Q: What does PBE give for the MnMo (100) surface (space group Cmmm, No. 65) (thickness t = 9.3 Å)?
A: The magnetic moment is 1.1 μB/atom.

Task: estimate the PBEsol result for a (10-11)-oriented slab of Ni3S2 (thickness of about 8 Å, with substitution of the outermost Ni by V).
Answer: magnetic moment 0.4 μB/atom